Calculated properties

| compound | symmetry | theory | ΔEf [eV atom⁻¹] |
|---|---|---|---|
| Tl7Sr | Fm-3m, No. 225 | DFT-PBEsol | -0.14 |
| GaCuRb2P2 | Pmmn, No. 59 | r2SCAN+rVV10 | -0.47 |
| MgK2GeI6 | R3, No. 146 | r2SCAN+rVV10 | -1.08 |
| Y3InO | Pm-3m | DFT-r2SCAN | -1.57 |
| NaRbTe | P63/mmc, No. 194 | HSE06+D3 | -1.14 |
| Ag2GaSe2Br | I-4m2 | DFT-HSE06 | -0.53 |
| CsLiS | P4/nmm | r2SCAN+rVV10 | -1.42 |
| SrNiF6 | R-3m | r2SCAN+U | -2.65 |